Q: What does DFT-PBEsol give for SnGeCO (R3m, No. 160)?
A: The direction-averaged hole mass m_h (harmonic mean) is 0.541 m_0.

Task: estimate the DFT-PBEsol result for ScInC3N6 (R3c).
Answer: direction-averaged hole mass m_h (harmonic mean) 1.157 m_0

Q: What does mBJ give for Mg3Y2Bi4 (P-43m, No. 215)?
A: The direction-averaged hole mass m_h (harmonic mean) is 0.395 m_0.

Task: estimate the GLLB-SC result for TaNbO5 (P2/m) (+2.25% biaxial strain in the (001) plane) (remark: doubtful).
Answer: direction-averaged hole mass m_h (harmonic mean) 6.149 m_0

Q: What does GLLB-SC give for Mg4SSeTe2 (Pm, No. 6) (remark: doubtful)?
A: The direction-averaged hole mass m_h (harmonic mean) is 0.522 m_0.

Q: What does r²SCAN+D4 give for K3NaTe2O6 (P-3, No. 147) (-3.6% biaxial strain in the (0001) plane)?
A: The direction-averaged hole mass m_h (harmonic mean) is 2.266 m_0, the total energy per atom referenced to zero strain is 15.66 meV per atom and the average of the two in-plane principal stresses (tension taken as positive) is -3.798 GPa.

Q: What does DFT (LDA) give for KBiO2 (R-3m, No. 166)?
A: The direction-averaged hole mass m_h (harmonic mean) is 2.409 m_0, the Hill shear modulus is 43.51 GPa, the isotropic Young's modulus in the Voigt–Reuss–Hill (VRH) scheme is 111.2 GPa, the second-order elastic constant C11 is 158.6 GPa and the second-order elastic constant C12 is 56.97 GPa.

Q: What does DFT (LDA) give for Zn5S3Se2 (R3m, No. 160) (+2.4% uniaxial strain along [1-100], other dimensions held)?
A: The direction-averaged hole mass m_h (harmonic mean) is 0.337 m_0, the total energy per atom referenced to zero strain is 4.077 meV per atom and the uniaxial stress σ (positive in tension) is 2.944 GPa.

Q: What does DFT-r2SCAN give for perovskite SrTaNO2 (I4/mcm, No. 140)?
A: The direction-averaged hole mass m_h (harmonic mean) is 0.370 m_0.

Task: estimate the DFT-PBE result for monoclinic LiYO2 (+2.4% biaxial strain in the (001) plane, other dimensions held) (remark: doubtful).
Answer: direction-averaged hole mass m_h (harmonic mean) 1.521 m_0

Task: estimate the DFT-PBEsol result for SnSi3O8 (P2/m, No. 10).
Answer: direction-averaged hole mass m_h (harmonic mean) 1.318 m_0

Q: What does DFT-PBEsol give for trirutile-type MgTa2O6 (+2.4% uniaxial strain along [001])?
A: The direction-averaged hole mass m_h (harmonic mean) is 1.861 m_0, the total energy per atom referenced to zero strain is 6.192 meV per atom and the uniaxial stress σ (positive in tension) is 7.342 GPa.

Q: What does DFT-PBEsol give for InAlPAs (R3m, No. 160) (-0.5% biaxial strain in the (0001) plane)?
A: The direction-averaged hole mass m_h (harmonic mean) is 0.158 m_0, the total energy per atom referenced to zero strain is 0.556 meV per atom and the average of the two in-plane principal stresses (tension taken as positive) is -0.724 GPa.

Q: What does PBE+D3(BJ) give for Ga2SeS (P-6m2) (+2% uniaxial strain along [1-100])?
A: The direction-averaged hole mass m_h (harmonic mean) is 0.269 m_0, the total energy per atom referenced to zero strain is 2.432 meV per atom and the uniaxial stress σ (positive in tension) is 1.786 GPa.

Q: What does DFT (LDA) give for zincblende GaAs (-3% biaxial strain in the (001) plane, other dimensions held)?
A: The direction-averaged hole mass m_h (harmonic mean) is 0.115 m_0, the total energy per atom referenced to zero strain is 23.66 meV per atom and the average of the two in-plane principal stresses (tension taken as positive) is -5.929 GPa.
In experiments on unstrained GaAs (F-43m), the hole mass is 0.5 m_e (averaged).

Task: estimate the LDA+U result for super-tetragonal BiFeO3 (-0.8% biaxial strain in the (001) plane) (remark: doubtful).
Answer: direction-averaged hole mass m_h (harmonic mean) 1.254 m_0

Q: What does DFT-PBEsol give for Hf3SiO8 (Immm, No. 71) (-2.25% biaxial strain in the (100) plane)?
A: The direction-averaged hole mass m_h (harmonic mean) is 1.655 m_0, the total energy per atom referenced to zero strain is 15.64 meV per atom and the average of the two in-plane principal stresses (tension taken as positive) is -9.914 GPa.

Task: estimate the DFT (LDA) result for InGa2AlSe4 (P3m1, No. 156) (-2% biaxial strain in the (0001) plane).
Answer: direction-averaged hole mass m_h (harmonic mean) 0.396 m_0

Task: estimate the r²SCAN+rVV10 result for Ge4SSeTe2 (Pm).
Answer: direction-averaged hole mass m_h (harmonic mean) 0.322 m_0

Q: What does DFT-r2SCAN give for a 2D form of In2TeSe (+1% biaxial strain in its plane)?
A: The direction-averaged hole mass m_h (harmonic mean) is 0.702 m_0, the total energy per atom referenced to zero strain is 0.997 meV per atom and the average in-plane stress (tensile positive) is 0.314 N/m.

Task: estimate the DFT-PBE result for ZnSnO2 (P4mm, No. 99) (remark: doubtful).
Answer: direction-averaged hole mass m_h (harmonic mean) 1.145 m_0

Q: What does DFT-r2SCAN give for Ti4PdPt3Sn4 (P-43m, No. 215) (+6.75% shear strain between [110] and [001])?
A: The direction-averaged hole mass m_h (harmonic mean) is 0.745 m_0, the total energy per atom referenced to zero strain is 19.65 meV per atom and the shear component of the stress tensor is 4.689 GPa.

Task: estimate the DFT-PBE result for RbSnF3 (Pm-3m, No. 221).
Answer: direction-averaged hole mass m_h (harmonic mean) 0.238 m_0, Hill shear modulus 15.52 GPa, isotropic Young's modulus in the Voigt–Reuss–Hill (VRH) scheme 41.35 GPa, second-order elastic constant C11 81.63 GPa and second-order elastic constant C12 20.83 GPa

Q: What does DFT-r2SCAN give for Na2VF6 (C2/m, No. 12)?
A: The direction-averaged hole mass m_h (harmonic mean) is 7.408 m_0 and the maximum local spin moment is 0.957 Bohr magnetons.

Task: estimate the DFT-r2SCAN result for wolframite NiWO4 (-0.75% biaxial strain in the (001) plane) (remark: doubtful).
Answer: direction-averaged hole mass m_h (harmonic mean) 1.673 m_0

Q: What does DFT-PBEsol give for AuScF4 (R-3m, No. 166) (remark: doubtful)?
A: The direction-averaged hole mass m_h (harmonic mean) is 4.002 m_0.

Task: estimate the DFT (LDA) result for GeSO3 (P2_1/m, No. 11).
Answer: direction-averaged hole mass m_h (harmonic mean) 1.549 m_0

Task: estimate the PBE+D3(BJ) result for Zn3SSe2 (P3m1) (+0.5% uniaxial strain along [1-100]).
Answer: direction-averaged hole mass m_h (harmonic mean) 0.276 m_0

Q: What does revTPSS give for MgCd2ZnO4 (Pm, No. 6) (+1.6% biaxial strain in the (100) plane)?
A: The direction-averaged hole mass m_h (harmonic mean) is 0.369 m_0.

Task: estimate the DFT-PBEsol result for BeZnSTe (Cm, No. 8) (+0.8% biaxial strain in the (001) plane).
Answer: direction-averaged hole mass m_h (harmonic mean) 0.314 m_0, total energy per atom referenced to zero strain 0.767 meV per atom and average of the two in-plane principal stresses (tension taken as positive) 0.908 GPa

Task: estimate the r²SCAN+rVV10 result for ScAl2BN4 (Cm) (on the lattice of GaAl2BN4) (remark: doubtful).
Answer: direction-averaged hole mass m_h (harmonic mean) 0.924 m_0

Q: What does DFT (LDA) give for PbSnO3 (Amm2, No. 38)?
A: The direction-averaged hole mass m_h (harmonic mean) is 0.954 m_0.